Computed values

Within r²SCAN with a full core hole, an O atom (neighbours Ga at 1.84 Å (which has 4 O), Zn at 2.04 Å (4 O), Zn at 2.06 Å (4 O), In at 2.20 Å (6 O); 3.68 Å from the defect) at an O vacancy (charge +2; the missing O was bonded to 2 In, 1 Ga and 1 Zn; nearest metals In at 2.0 Å, Zn at 2.2 Å, Ga at 2.3 Å, In at 2.7 Å and Zn at 3.3 Å) in amorphous mixed oxide of indium, gallium and zinc in the atomic proportions 1:3:6 (remark: such values missed their lab check; a learned potential made the glass; includes a lasting rearrangement of the glass) is found to have an O K-edge absorption onset shift relative to the same atom without the defect of 0.08 eV and a centre-of-gravity shift of the O K-edge absorption spectrum with respect to the same atom in the defect-free cell of 0.21 eV.
Within PBEsol on rescaled r²SCAN geometries, a pair of carbon interstitials in Al2Cu in I4/mcm (θ phase structure, 96-site supercell, 3.16 Å apart, sharing 2 host neighbours, each C beside 5 Al) (remark: not checked against measurements) is found to have a binding energy (positive for attraction) of -0.187 eV.
Within PBEsol, wurtzite GaN alloyed with Zn and Si at 16.7% and 16.7% of the cation sites, respectively ((0001) film at -2% biaxial strain, one quasi-random Ga32Zn8Si8N48 cell) (remark: not checked against measurements) is found to have a v_L along c at constant D of 8.43 km/s.
Within B2GP-PLYP-D3(BJ)//ωB97X-D3(BJ), dissociative electron attachment to gas-phase HfHF2 yielding HfF2⁻ + H (remark: not checked against measurements) is found to have a 0 K thermochemical limit for the reaction of 2.06 eV.
Within rev-vdW-DF2, Ru(cyclo[CCHCHCHCHCH])(chd) adsorbed on Ru(10-11) (chd: 1,3-cyclohexadiene) (remark: this method missed its lab check) is found to have an E_f [reference phases: Ru(s), CH4(g), H2(g)] of 9.31 eV.
the aqueous cleavage of the Si-O bond of Si(OH)2-O in the ring Si(OH)2O(SiH2O)4 (a cluster model of SiO2) by F⁻ (3 further explicit waters, etchant at 1 mol/L, associative path) was studied in LC-ωPBE-D3(BJ)/SMD//B3LYP-D4 (remark: this method missed its lab check), where its G_rel of the reactant complex (RC) at 25 °C, with the infinitely separated reactants set to zero equals 15.1 kJ mol⁻¹, its free energy of the Si–F bond-forming transition state TS1 relative to the isolated reactants at 25 °C equals 31.1 kJ mol⁻¹, its Gibbs free energy of the intermediate (adduct) relative to the separated reactants at 25 °C equals 20.6 kJ mol⁻¹, its relative free energy of TS2 at 25 °C (Si-O cleavage, separated reactants taken as zero) equals 65.4 kJ mol⁻¹ and its product-complex free energy at 25 °C, referenced to the free reactants equals 33.9 kJ mol⁻¹.
Within rev-vdW-DF2//r²SCAN+rVV10, AlMe2Cl adsorbed on bare rutile GeO2(110) (coverage 0.93 per nm², intact) (remark: not checked against measurements; depends on the slab's thickness; at best metastable, as a reacted form is lower in r2SCAN+rVV10) is found to have a ΔE_ads relative to ½ [Al(CH3)2Cl]2(g) of -1.43 eV.
the gas-phase reaction SiH(NMe2)3 → SiH2(NMe2)2 + MeN=CH2 was studied in ωB97M(2)//PBE0-D3(BJ) (remark: not checked against measurements), where its ΔrH(298 K) equals 164.5 kJ mol⁻¹.
the gas-phase reaction GaCp3 + H2O → GaCp2(OH) + CpH was studied in transition-state theory on ωB97M(2)//PBE0-D3(BJ) (remark: not checked against measurements; the barrier from the reactants' complex may be much higher), where its log10(k′/s⁻¹), with k′ the pseudo-first-order rate constant at 100 Pa co-reactant and 200 °C equals 0.0, its log10(k′/s⁻¹), with k′ the pseudo-first-order rate constant at 100 Pa co-reactant and 300 °C equals 0.4 and its log10(k′/s⁻¹), with k′ the pseudo-first-order rate constant at 100 Pa co-reactant and 400 °C equals 0.6.
the Sc2O3 model cluster Sc(OH)2(H2O)-OSc(OH)2(H2O) at the third transition state of its scandium–oxygen bond cleavage by HF in aqueous medium (3 further explicit waters, etchant at 1 mol/L, a path on which the metal first binds the new group; at this point: Sc-O breaks) was studied in ωB97M-V/SMD//B3LYP-D4, where its Wiberg bond index of the Sc–O bond to the leaving group equals 0.08, its IAO charge on the central Sc atom equals 1.39 e and its net atomic charge of the leaving O from IAO population analysis equals -0.70 e.
Within HSE06 + Boltzmann transport with a constant relaxation time, BaPtGe3 in I4mm (r2SCAN structure) (remark: the same calculation in r2SCAN missed its lab check on Hall coefficients for a constant mean free path; a component's sign depends on the scattering that is assumed) is found to have an ordinary Hall effect (OHE) coefficient in a weak a-axis magnetic field at 295 K (negative for electrons) of 2.69 ×10⁻¹⁰ m³/C, a R_H (ordinary, B → 0, B ∥ c, T = 295 K, negative if electron-like) of 5.66 ×10⁻¹⁰ m³/C and an orientation-averaged normal Hall coefficient at 295 K (low field, negative for n-type conduction) of 3.68 ×10⁻¹⁰ m³/C.
Within r2SCAN, an O atom (bonded to 2 In, 1 Ga and 1 Zn; 3.14 Å from the defect) at an O vacancy (charge +2; the missing O was bonded to 3 In; nearest metals In at 1.9 Å, In at 2.3 Å, In at 2.3 Å, Ga at 3.0 Å and Ga at 3.5 Å) in melt-quenched amorphous InGaZnO4 (quench rate 3 K/ps) (remark: such values missed their lab check; a learned potential made the glass) is found to have a ¹⁷O C_Q of 2.07 MHz and an electric field gradient asymmetry parameter of 0.11.
A cobalt atom occupying a zirconium lattice site (CoZr) in monoclinic O2Zr in P21/c (in its lowest form at each charge) was studied in HSE06 (remark: the supercell may bias an open shell's anisotropy; not checked against measurements), where its ε(-1/-2) − E_VBM at ΔV/V = -1.5% (hydrostatic) equals 2.177 eV, its ε(-1/-2) − E_VBM at ΔV/V = +1.5% (hydrostatic) equals 2.035 eV, its defect level E(-1/-2) − E_v, (001) biaxial strain of -2% equals 2.418 eV, its defect level E(-1/-2) − E_v, (001) biaxial strain of +2% equals 1.858 eV, its thermodynamic transition level ε(-1/-2) relative to the valence band maximum, uniaxial stress along [100] giving -1% strain equals 2.171 eV and its thermodynamic transition level ε(-1/-2) relative to the valence band maximum, uniaxial stress along [100] giving +1% strain equals 2.023 eV.
dissociation of adsorbed cyclo[CH2CH2CH2CH2CH] into cyclo[CH2CH2CH2CHCH]* and H* on Al/Rh-terminated RhAl(110) was studied in rev-vdW-DF2 (remark: this method missed its lab check), where its activation energy from the adsorbed reactant equals 0.37 eV.
One impact of a neutral 50 eV Ar atom on clean monoclinic HfO2(-111) surface (incident along the normal, aimed at a point 0.1 Å from the middle of the widest gap between the top atoms, on a line that passes 0.30 Å from O 2.0 Å below the top and 1.78 Å from Hf 1.5 Å below the top, slab at 0 K, depths below the host's highest atom, negative above it) was studied in r²SCAN molecular dynamics (remark: one trajectory, not a mean), where its substrate kinetic energy E_k at 24.8 fs equals 7.18 eV, its substrate kinetic energy E_k at 29.8 fs equals 8.78 eV, its substrate kinetic energy E_k at 72.3 fs equals 23.01 eV, its substrate kinetic energy E_k at 146.2 fs equals 16.54 eV, its substrate kinetic energy E_k at 188.6 fs equals 18.02 eV and its substrate kinetic energy E_k at 272.8 fs equals 15.72 eV.
Within HSE06, wurtzite AlN alloyed with Be and Si at 12.5% and 12.5% of the cation sites, respectively (stress-free, one quasi-random Al36Be6Si6N48 cell) (remark: the same calculation in r2SCAN+rVV10 missed its lab check) is found to have a square of the thickness-mode electromechanical coupling factor k_t of 4.8 %.